Simulation summary

zinc-blende GaSb (No. 216) / DFT (r2SCAN) / shear modulus G: 34.8 GPa / modulus of elasticity: 85.7 GPa [measured: shear modulus = 35.4 GPa (zincblende, isotropic polycrystal average), Young's modulus = 88 GPa (zincblende, isotropic polycrystal average)]
FeSi-type GaPt / DFT (r2SCAN) / shear modulus G: 62 GPa / modulus of elasticity: 168 GPa
Tl3Dy5 (No. 140) / DFT (r2SCAN) / shear modulus G: 35 GPa / modulus of elasticity: 87 GPa
HfCa6O8 (No. 225) / r²SCAN+rVV10 / shear modulus G: 76 GPa / modulus of elasticity: 186 GPa
Y2Ca3Si3O12 (No. 230) / DFT (r2SCAN) / shear modulus G: 59 GPa / modulus of elasticity: 154 GPa
Dy4Sb3 (No. 220) / DFT (r2SCAN) / shear modulus G: 34 GPa / modulus of elasticity: 88 GPa
V3Ti2C4 (No. 12) / DFT (LDA) / shear modulus G: 168 GPa / modulus of elasticity: 413 GPa
NiCo4Zr5 (No. 12) / DFT (r2SCAN) / shear modulus G: 38 GPa / modulus of elasticity: 103 GPa